First-principles data

SiMe3F adsorbed on bare Co(0001), adsorbed without dissociation, 1.19/nm² | rev-vdW-DF2 (remark: the same calculation in r2SCAN+rVV10 missed its lab check; at best metastable, as a reacted form is lower in r2SCAN+rVV10) | E_ad (negative values indicate attraction to the surface) -0.40 eV
CF2 adsorption on Si(100)-2×1 with a single H on each atom of every dimer, adsorbed without dissociation, 0.85/nm² | RPA@PBEsol//r2SCAN+rVV10 (remark: not checked against measurements; at best metastable, as a reacted form is lower in r2SCAN+rVV10) | E_ad (negative values indicate attraction to the surface) -0.07 eV
H2S on Cl-terminated Ge(111), all top-layer Ge dangling bonds capped by Cl, adsorbed without dissociation, 0.80/nm² | ωB97M-V//r2SCAN+rVV10 (remark: not checked against measurements) | E_ad (negative values indicate attraction to the surface) -0.15 eV
SiHMe3 adsorbed on bare bixbyite In2O3(111), coverage 0.56 per nm², intact | ωB97M-V//r2SCAN+rVV10 (remark: not checked against measurements; at best metastable, as a reacted form is lower in r2SCAN+rVV10) | E_ad (negative values indicate attraction to the surface) -0.84 eV
TaCl5 on (2×1) Si0.5Ge0.5(100) with the dimer dangling bonds saturated by chlorine, one Cl per dimer atom, adsorbed without dissociation, 0.82/nm² | RPBE-D3//r2SCAN+rVV10 (remark: not checked against measurements; one random arrangement of the alloy) | E_ad (negative values indicate attraction to the surface) -0.25 eV
CH4 adsorbed on α-cristobalite SiO2(101) with 2.4 OSiMe3 and 2.4 OH per nm², coverage 0.61 per nm², intact | rev-vdW-DF2//r2SCAN+rVV10 (remark: not checked against measurements; one of several forms of this termination) | E_ad (negative values indicate attraction to the surface) -0.19 eV
N2O on fluorinated rutile TiO2(110) (5.2 terminal F and 5.2 bridging F per nm²), adsorbed without dissociation, 0.87/nm² | rev-vdW-DF2//r2SCAN+rVV10 (remark: not checked against measurements; depends on the slab's thickness; the surface is metastable, as it has a lower form) | E_ad (negative values indicate attraction to the surface) -0.15 eV
SiCl2I2 adsorbed on RhSi(011) (MnP type, b < a < c setting) with Si termination | optB88-vdW//rev-vdW-DF2 (remark: the same calculation in rev-vdW-DF2 missed its lab check) | adsorption energy, with more negative values meaning stronger binding -0.95 eV | ΔE_form (ref. HCl(g), SiH4(g), HI(g), H2(g)) -3.90 eV